First-principles data

W2Ta2Ge3Si5 [Pm] was studied in optB88-vdW, where its density of states N(E) averaged over approximately EF ± 0.4 eV equals 0.274 states/eV per atom.
ScB7N8 [Imm2] was studied in r²SCAN+D3(BJ), where its density of states N(E) averaged over approximately EF ± 0.4 eV equals 0.102 states/eV per atom.
Within DFT (PBE), W3HfS8 [P-6m2] is found to have a density of states N(E) averaged over approximately EF ± 0.4 eV of 0.099 states/eV per atom.
Within DFT-LDA, WSi3C4 [P3m1] (remark: doubtful: the average over energy may be far from the value at the Fermi level itself, and can even change the other way) is found to have a density of states N(E) averaged over approximately EF ± 0.4 eV of 0.195 states/eV per atom.
Within rev-vdW-DF2, AuCuSn2 [Imm2] ((010) biaxial strain, ε = -1%) is found to have a density of states N(E) averaged over approximately EF ± 0.4 eV of 0.340 states/eV per atom.
Pt8GeSi7 [Cm] ((010) biaxial strain, ε = -0.5%) was studied in DFT (PBEsol), where its density of states N(E) averaged over approximately EF ± 0.4 eV equals 0.249 states/eV per atom, its strain energy equals 0.515 meV atom⁻¹ and its mean in-plane normal stress in the tension-positive convention equals -1.086 GPa.
Within DFT-LDA, YAl3B4N8 [Pmm2] (remark: doubtful) is found to have a density of states N(E) averaged over approximately EF ± 0.4 eV of 0.228 states/eV per atom.
WReO6 [Pmma] was studied in r2SCAN meta-GGA, where its density of states N(E) averaged over approximately EF ± 0.4 eV equals 0.129 states/eV per atom.
Within DFT (PBE), MnFeNi2P2 [Pmn21] is found to have a density of states N(E) averaged over approximately EF ± 0.4 eV of 0.699 states/eV per atom, a degree of spin polarisation around EF of -49.45 % and a maximum local spin moment of 2.113 Bohr magnetons.
Within r²SCAN+rVV10, Mo3ReS8 [P-6m2] is found to have a density of states N(E) averaged over approximately EF ± 0.4 eV of 0.240 states/eV per atom.
TaVO4 [P-42_1m] (spins antiparallel between neighbouring (100) planes) was studied in DFT-LDA (remark: doubtful), where its density of states N(E) averaged over approximately EF ± 0.4 eV equals 0.559 states/eV per atom.
Within r2SCAN meta-GGA, In5GaSb6 [C2/m] (+3.6% [010]/[001] shear strain) is found to have a density of states N(E) averaged over approximately EF ± 0.4 eV of 0.509 states/eV per atom, a strain energy of 1.472 meV atom⁻¹ and a shear stress of 0.427 GPa.
Within DFT-LDA, NbMo3S8 [Pmm2] (+4.5% uniaxial strain along [001]) is found to have a density of states N(E) averaged over approximately EF ± 0.4 eV of 0.233 states/eV per atom.
Within DFT (PBEsol), ReMo3Se8 [Imm2] is found to have a density of states N(E) averaged over approximately EF ± 0.4 eV of 0.249 states/eV per atom.
VWO5 [Pmn2_1] was studied in DFT (PBEsol), where its density of states N(E) averaged over approximately EF ± 0.4 eV equals 0.256 states/eV per atom, its degree of spin polarisation around EF equals 62.50 % and its maximum local spin moment equals 0.670 Bohr magnetons.
ZrNb5N6 [R32] ((10-10) biaxial strain, ε = +1.5%) was studied in optB88-vdW (remark: doubtful: the average over energy may be far from the value at the Fermi level itself, and can even change the other way), where its density of states N(E) averaged over approximately EF ± 0.4 eV equals 0.292 states/eV per atom.
Within DFT (PBEsol), α-titanium aluminum carbide 312 ((0001) biaxial strain, ε = +0.75%) is found to have a density of states N(E) averaged over approximately EF ± 0.4 eV of 0.324 states/eV per atom, a strain energy of 1.749 meV atom⁻¹ and a mean in-plane normal stress in the tension-positive convention of 3.039 GPa.
tetragonal pentamolybdenum trisilicide was studied in DFT (PBE), where its density of states N(E) averaged over approximately EF ± 0.4 eV equals 0.656 states/eV per atom.
HfZr2NbSe8 [R3m] (under 4 GPa) was studied in optB86b-vdW, where its density of states N(E) averaged over approximately EF ± 0.4 eV equals 0.421 states/eV per atom.
CoIn3 [P4_2/mnm] ((001) biaxial strain, ε = -0.75%) was studied in DFT (PBEsol), where its density of states N(E) averaged over approximately EF ± 0.4 eV equals 0.434 states/eV per atom, its strain energy equals 1.137 meV atom⁻¹ and its mean in-plane normal stress in the tension-positive convention equals -1.178 GPa.
Within r2SCAN meta-GGA, HfZrNbN3 [P3m1] ((10-10) biaxial strain, ε = +1.2%) is found to have a density of states N(E) averaged over approximately EF ± 0.4 eV of 0.380 states/eV per atom.
Within revPBE, Sn2Si4CGe5 [P3m1] is found to have a density of states N(E) averaged over approximately EF ± 0.4 eV of 0.135 states/eV per atom.
Within DFT (PBE), W2MoReS8 [Pmm2] (-0.75% biaxial strain in the (010) plane) is found to have a density of states N(E) averaged over approximately EF ± 0.4 eV of 0.226 states/eV per atom.
TaSiC2 [P3m1] (P3m1 configuration, 12% heteroatomic pairs) was studied in DFT (PBE), where its density of states N(E) averaged over approximately EF ± 0.4 eV equals 0.225 states/eV per atom and its energy difference ΔE with respect to the P3m1 arrangement having 25% dissimilar-atom pairs equals -46.03 meV atom⁻¹.
SnSi2 [P3m1] ((0001) biaxial strain, ε = -1.2%) was studied in DFT (PBEsol), where its density of states N(E) averaged over approximately EF ± 0.4 eV equals 0.177 states/eV per atom.
Fe6PtPd5 [P4/mmm] (-0.8% uniaxial deformation along [100]) was studied in DFT (PBE), where its density of states N(E) averaged over approximately EF ± 0.4 eV equals 0.763 states/eV per atom, its degree of spin polarisation around EF equals -56.92 %, its maximum local spin moment equals 2.938 Bohr magnetons and its uniaxial stress (tension positive) equals -2.191 GPa.
Ta3SnSe6 [P6_3/mcm] (constrained to the Ta3SnS6 lattice) was studied in DFT (PBE), where its density of states N(E) averaged over approximately EF ± 0.4 eV equals 0.301 states/eV per atom.
HfWSe5 [Pmn21] (at 2.5 GPa) was studied in r2SCAN meta-GGA, where its density of states N(E) averaged over approximately EF ± 0.4 eV equals 0.402 states/eV per atom.
Zr2TiMoS8 [P2/m] was studied in rev-vdW-DF2, where its density of states N(E) averaged over approximately EF ± 0.4 eV equals 0.402 states/eV per atom.
Within r2SCAN meta-GGA, ScCr2 [P63/mmc] is found to have a density of states N(E) averaged over approximately EF ± 0.4 eV of 1.339 states/eV per atom.
Within DFT (PBE), Ba2LaCu3O7 [Pmmm] (-3% uniaxial strain along [001], other dimensions held) (remark: doubtful) is found to have a density of states N(E) averaged over approximately EF ± 0.4 eV of 0.380 states/eV per atom.
SrZrZn6Ge3 [P-6] was studied in DFT (PBEsol), where its density of states N(E) averaged over approximately EF ± 0.4 eV equals 0.258 states/eV per atom.